When an iron atom occupying a silicon site (Fe_Si) in amorphous Si₀.₄N₀.₄O₀.₂ (site-averaged) is calculated with HSE06 hybrid DFT (remark: this method failed its lab check in oxides; a learned potential made the glass; only 2 of 6 sites gave a value), the effective U for charge state 0 is 1.01 eV.